With transition-state theory on optB88-vdW//r²SCAN+rVV10 (no better than guessing on published processes), we obtain for the initial uptake of SiH4 with no inhibitor on Ge(100)-(2×1) surface with two H per dimer (one on each atom) versus an amorphous SiO2 surface with 4.1 OH sites per nm² (precursor at 10 Pa) (remark: r2SCAN+rVV10 missed its lab check on sticking probabilities; first steps on ideal surfaces, not a film's selectivity; one patch of a glass that a learned potential made; the slab has a lower form; this approach missed its lab check on selectivity) a base-10 logarithm of the ratio of uptake rates on H-passivated Ge versus SiO2 at 400 °C of -1.1, a base-10 logarithm of the ratio of uptake rates on H-passivated Ge versus SiO2 at 500 °C of -0.8 and a base-10 logarithm of the ratio of uptake rates on H-passivated Ge versus SiO2 at 600 °C of -0.5.